DFT results

When the reactant complex of the gas-phase reaction Hf(CH3O)3Cp + cyclo[NHSiH2NHSiH2] → Hf(NHSiH2NHSiH2OCH3)(CH3O)2Cp (singlet; second reactant: a molecular model of a silazane ring of two Si; surface modeled: silicon nitride) is calculated with ωB97X-D3(BJ) (remark: a structure keeps a stray imaginary mode), the ΔS with respect to the free reactants at 298 K and 1 bar is -190.6 J/(mol K).